[HSE06 on r2SCAN geometries] amorphous In-Zn oxide (In:Zn = 1:5), Zn atom (bonded to 4 O; to 5 O without the defect; 3.11 Å from the defect) at interstitial H (charge +1; as a hydroxyl; nearest metals Zn at 2.4 Å, Zn at 2.4 Å, Zn at 2.6 Å, Zn at 2.6 Å and In at 2.7 Å) (remark: such values missed their lab check; a learned potential made the glass): ⁶⁷Zn quadrupolar coupling constant C_Q = -20.1 MHz
[LAK on r2SCAN geometries] amorphous In-Ga-Zn oxide (In:Ga:Zn = 2:1:3), Zn atom (bonded to 4 O; to 5 O without the defect; 2.94 Å from the defect) at an O vacancy holding one H (charge -1; as H on metal; the missing O was bonded to 2 In and 2 Zn; nearest metals In at 1.4 Å, In at 2.3 Å, Zn at 2.4 Å, Zn at 3.1 Å and Zn at 3.1 Å) (remark: such values missed their lab check; a learned potential made the glass; it may ionize in a larger cell; metals trap two of the electrons, and in HSE06 such forms are almost never as stable as charge +1): ⁶⁷Zn quadrupolar coupling constant C_Q = -17.1 MHz
[LAK on r2SCAN geometries] amorphous Ga-Zn-O with Ga:Zn = 1:2, Zn atom (bonded to 3 O; to 4 O without the defect; 2.36 Å from the defect) at an O vacancy (charge 0; the missing O was bonded to 3 Ga and 1 Zn; nearest metals Ga at 1.6 Å, Ga at 1.7 Å, Ga at 2.1 Å, Zn at 2.4 Å and Ga at 3.1 Å) (remark: such values missed their lab check; a learned potential made the glass): ⁶⁷Zn quadrupolar coupling constant C_Q = 49.4 MHz
[r²SCAN] a-In–Ga–Zn–O with cation ratio In:Ga:Zn = 1:3:6, Zn atom (bonded to 4 O; 3.63 Å from the defect) at an O vacancy holding one H (charge +1; as H on metal; the missing O was bonded to 4 Zn; nearest metals Zn at 2.0 Å, Zn at 2.0 Å, Zn at 2.9 Å, Zn at 2.9 Å and Zn at 3.3 Å) (remark: such values missed their lab check; a learned potential made the glass): ⁶⁷Zn quadrupolar coupling constant C_Q = -24.4 MHz, quadrupole asymmetry parameter η = 0.72
[HSE06 on r2SCAN geometries] amorphous In-Zn-O with In:Zn = 1:3, Zn atom (with a share of the trapped electrons; neighbours O at 1.93 and 2.05 Å; nearest metal Zn at 2.58 Å; 1.93 Å from the defect) at an O vacancy holding one H (charge -1; as H on metal; the missing O was bonded to 2 In and 2 Zn; nearest metals Zn at 1.9 Å, In at 1.9 Å, Zn at 2.1 Å, In at 2.4 Å and Zn at 2.7 Å) (remark: such values missed their lab check; a learned potential made the glass; it may ionize in a larger cell; metals trap two of the electrons, and in HSE06 such forms are almost never as stable as charge +1): ⁶⁷Zn quadrupolar coupling constant C_Q = 39.1 MHz, quadrupole asymmetry parameter η = 0.67
[LAK on r2SCAN geometries] a-In–Ga–Zn–O with cation ratio In:Ga:Zn = 10:1:1, Zn atom (bonded to 4 O; to 5 O without the defect; 2.61 Å from the defect) at an O vacancy (charge 0; the missing O was bonded to 2 In, 1 Ga and 1 Zn; nearest metals In at 1.4 Å, Ga at 1.7 Å, In at 2.5 Å, Zn at 2.6 Å and In at 3.5 Å) (remark: such values missed their lab check; a learned potential made the glass): ⁶⁷Zn quadrupolar coupling constant C_Q = -21.4 MHz
[LAK on r2SCAN geometries] amorphous In-Zn-O with In:Zn = 1:1, Zn atom (bonded to 4 O; 3.39 Å from the defect) at an O vacancy (charge 0; the missing O was bonded to 1 In and 2 Zn; nearest metals Zn at 1.7 Å, In at 1.8 Å, Zn at 2.3 Å, Zn at 3.4 Å and Zn at 3.5 Å) (remark: such values missed their lab check; a learned potential made the glass; the structure isn't a minimum in HSE06): ⁶⁷Zn quadrupolar coupling constant C_Q = -29.3 MHz
[r²SCAN] amorphous Ga-Zn-O with Ga:Zn = 1:1, Zn atom (bonded to 4 O at 1.89 to 2.05 Å) (the higher in coupling of 2 such), pristine, quenched model 3 (remark: such values missed their lab check; a learned potential made the glass; the sign means little, as η is near 1): ⁶⁷Zn quadrupolar coupling constant C_Q = -21.0 MHz, quadrupole asymmetry parameter η = 0.90
[r²SCAN] a-In–Ga–Zn–O with cation ratio In:Ga:Zn = 2:1:2, Zn atom (bonded to 4 O; 3.62 Å from the defect) at an O vacancy holding one H (charge -1; as H on metal; the missing O was bonded to 1 In, 1 Ga and 1 Zn; nearest metals Ga at 1.8 Å, Zn at 1.9 Å, Zn at 2.5 Å, In at 2.7 Å and Ga at 3.6 Å) (remark: such values missed their lab check; a learned potential made the glass; it may ionize in a larger cell; metals trap two of the electrons, and in HSE06 such forms are almost never as stable as charge +1): ⁶⁷Zn quadrupolar coupling constant C_Q = 19.6 MHz, quadrupole asymmetry parameter η = 0.63
[HSE06 on r2SCAN geometries] low-density a-InGaZnO₄ model with ρ = 5.24 g·cm⁻³, Zn atom (neighbours O at 1.93 and 1.96 Å; H at 1.62 Å; nearest metal Ga at 2.65 Å; 1.59 Å from the defect) at an O vacancy with one H 2.4 Å away (charge -1; as H on metal; the missing O was bonded to 1 Ga and 2 Zn; the metals nearest to the vacant site are Zn at 1.5 Å, Ga at 1.6 Å, Zn at 1.6 Å, Zn at 3.5 Å and Ga at 3.6 Å) (remark: such values missed their lab check; a learned potential made the glass; metals trap two of the electrons, and in HSE06 such forms are almost never as stable as charge +1): ⁶⁷Zn quadrupolar coupling constant C_Q = 16.8 MHz, quadrupole asymmetry parameter η = 0.73
[r²SCAN] amorphous Ga-Zn-O with Ga:Zn = 1:5, Zn atom (neighbours O at 1.93, 1.99 and 2.13 Å; H at 1.61 Å; nearest metal Ga at 2.69 Å; 1.61 Å from the defect) at an O vacancy holding one H (charge -1; as H on metal; the missing O was bonded to 1 Ga and 3 Zn; nearest metals Ga at 1.6 Å, Zn at 1.8 Å, Zn at 2.1 Å, Zn at 2.7 Å and Ga at 3.2 Å) (remark: such values missed their lab check; a learned potential made the glass; metals trap two of the electrons, and in HSE06 such forms are almost never as stable as charge +1): ⁶⁷Zn quadrupolar coupling constant C_Q = 21.3 MHz, quadrupole asymmetry parameter η = 0.68
[HSE06 on r2SCAN geometries] a-In–Ga–Zn–O with cation ratio In:Ga:Zn = 4:1:1, Zn atom (bonded to 4 O; 3.94 Å from the defect) at an O vacancy (charge 0; the missing O was bonded to 2 In and 1 Ga; nearest metals Ga at 1.6 Å, In at 1.8 Å, In at 2.5 Å, In at 3.3 Å and In at 3.5 Å) (remark: such values missed their lab check; a learned potential made the glass): ⁶⁷Zn quadrupolar coupling constant C_Q = 8.8 MHz